DFT-r2SCAN run on Sr2CaMgPb2 (space group Pmc21), 1 + 1 superlattice finished: mean distance from Mg to its 4 nearest neighbours = 3.109 Å
DFT-HSE06 run on CaMgGeSiN4 (space group P1, No. 1), 2 + 2 superlattice finished: mean distance from Mg to its 4 nearest neighbours = 2.204 Å
DFT-HSE06 run on Cd4MgHgSe4Te2 (space group Pmn2_1, No. 31), 2 + 2 superlattice finished: mean distance from Mg to its 4 nearest neighbours = 2.690 Å